Simulation summary

Task: estimate the PBEsol ΔSCF on r2SCAN+rVV10 geometries result for a C atom (in a molecule with no bond to the surface; bonded to 2 O and C) of intact adsorbed EtCOOH on silylated SiO<sub>2</sub> (α-cristobalite, (101) face) with 2.4 –OSi(CH₃)₃ and 2.4 residual OH per nm² (adsorbate coverage of 0.61 per nm²) (remark: not checked against measurements; one of several forms of this termination; at best metastable, as a reacted form is lower; less sure, as electrons probably drifted into a level that the hole pulls down).
Answer: core-level shift of C 1s with respect to the C bonded to 2 O and C in gaseous propanoic acid -1.07 eV

Task: estimate the r2SCAN ΔSCF on r2SCAN+rVV10 geometries result for a C atom (bonded to 3 C and Ru; one of 3 alike) of intact adsorbed (2,4-dimethylpentadienyl)(ethylcyclopentadienyl)ruthenium on Ru(0001)-(2×2) with 0.25 ML of O in hcp sites (adsorbate coverage of 0.99 per nm²) (remark: not checked against measurements).
Answer: core-level C 1s binding-energy shift (relative to C bonded to 3 C and Ru in gaseous Ru(EtCp)(dmpd), a mean over 3 such atoms, after adding the adsorbate-free surface's work function) 0.36 eV, initial-state part of the C 1s shift (relative to C bonded to 3 C and Ru in gaseous Ru(EtCp)(dmpd), a mean over 3 such atoms, after adding the adsorbate-free surface's work function) 1.99 eV and final-state (screening) part of the C 1s shift (relative to C bonded to 3 C and Ru in gaseous Ru(EtCp)(dmpd), a mean over 3 such atoms, after adding the adsorbate-free surface's work function) -1.63 eV

Task: estimate the r2SCAN ΔSCF on r2SCAN+rVV10 geometries result for a C atom (bonded to 3 H and N; C-N 1.46 Å; one of 2 alike) of intact adsorbed SiMe2(NMe2)2 on clean m-HfO<sub>2</sub>(001) (adsorbate coverage of 0.95 per nm²) (remark: not checked against measurements; the surface is metastable, as it has a lower form; a bond of the surface opens).
Answer: C 1s XPS chemical shift vs. C bonded to 3 H and one N in gas-phase BDMADMS 0.23 eV, C 1s core-level shift in the initial-state approximation, referenced to C bonded to 3 H and N in gaseous Me2Si(NMe2)2 1.12 eV and final-state screening contribution to the C 1s core-level shift vs C bound to 3 H and one N in gaseous bis(dimethylamino)dimethylsilane -0.89 eV

Task: estimate the HSE06 ΔSCF on r2SCAN+rVV10 geometries result for a C atom (in C2H6Ga; bonded to 3 H and Ga) of reacted GaMe3 (split into C2H6Ga (on Al and F) and CH3 (on Al)) on AlN (0001) face with adsorbed fluorine (F/top-layer Al atomic ratio = 0.75) (adsorbate coverage of 1.00 per nm²) (remark: not checked against measurements; the slab has an unscreened polarization field; other products may be lower).
Answer: shift in carbon 1s binding energy from that of carbon bonded to 3 H and Ga in trimethylgallium vapour 0.35 eV

Q: What does r2SCAN ΔSCF on r2SCAN+rVV10 geometries give for a C atom (in C4H12N2Ti; bonded to 3 H and N; C-N 1.44 Å) of the adsorbed product of the step Ti(NMe2)3* → Ti(NMe2)2* + NMe2* (earlier: Ti(NMe2)4 dissociates at its bond to NMe2) on clean Mo(110) surface (adsorbate coverage of 0.89 per nm²) (remark: not checked against measurements; the product may have lower forms; the hole is probably overscreened in this small cell)?
A: The core-level C 1s binding-energy shift (relative to C bonded to 3 H and N in gaseous Ti(NMe2)4, a mean over 8 such atoms, after adding the adsorbate-free surface's work function) is -0.54 eV and the final-state (screening) part of the C 1s shift (relative to C bonded to 3 H and N in gaseous Ti(NMe2)4, a mean over 8 such atoms, after adding the adsorbate-free surface's work function) is -1.94 eV.

Task: estimate the HSE06 ΔSCF result for a C atom (bonded to 4 Si at 1.81 to 1.98 Å; 2.8 Å from the defect's centre; 1.3 Å into the 4H-SiC from the interface at the Si face (0001) of 4H-SiC) at interstitial H (charge +1; 1.5 Å into the amorphous SiO2 from the interface at the Si face (0001) of 4H-SiC) in a stack of nitrided SiO<sub>2</sub> on the (0001) and (000-1) faces of 4H-SiC (remark: atoms' shifts narrowly missed their lab check; one small model of the interface; includes a wider rearrangement of the stack; atoms move off their sites).
Answer: ΔBE(C 1s) vs. the interior average of defect-free 4H-SiC 1.10 eV